Simulation summary

Task: estimate the r²SCAN result for a Zn atom (bonded to 4 O; 3.18 Å from the defect) at an O vacancy (charge +2; the missing O was bonded to 1 Ga and 3 Zn; nearest metals Zn at 2.3 Å, Zn at 2.5 Å, Zn at 2.6 Å, Ga at 2.8 Å and Zn at 3.2 Å) in amorphous In-Ga-Zn-O (In:Ga:Zn = 1:3:6) (remark: not checked against measurements; a learned potential made the glass; includes a lasting rearrangement of the glass; without the cell's charged background, about 0.2 eV higher per unit of positive charge; with the core hole its sign may differ).
Answer: initial-state Zn 1s binding-energy shift (relative to its element's mean in the defect-free film) -0.03 eV and initial-state Zn 1s binding-energy shift (relative to the same atom without the defect) 0.01 eV